First-principles data

Within LDA on r²SCAN+rVV10 geometries, Sr dopant on the Al sublattice at the (112̄0)-plane 180° domain wall in wurtzite AlN (one defect of charge -1 per 107 Å² of armchair inversion boundary) (remark: not checked against measurements; uncorrected for its images' field, which can attract the wall) is found to have a magnitude of the energy change of the defect from one domain to the other of 0.000 eV. Within LDA on r²SCAN+rVV10 geometries, La in place of Hf at the head-to-tail 90° domain wall on (011) in polar orthorhombic (Pca21) HfO2 (a twin that exchanges b and c, by the operation (a,c,b), charge -1, defect at (0.5, 0.5, 0) of the non-polar parent's cell, one defect per 74 Å² of wall) (remark: not checked against measurements; the two domains differ here, though by symmetry they shouldn't; the periodic cell distorts the wall's potential step; uncorrected for its images' field, which can attract the wall) is found to have a magnitude of the energy change of the defect from one domain to the other of 0.072 eV.